We ran DFT (r2SCAN) on rhombohedral ordered Ga0.2Al0.8P0.2As0.8 in R3m, no. 160 and found that its calculated direct band gap is 1.875 eV. When orthorhombic La3Cd4 in Immm, no. 71 is calculated with r2SCAN+rVV10+SOC (remark: doubtful), the DOS near EF (about ±0.2 eV) is 0.915 states/eV per atom.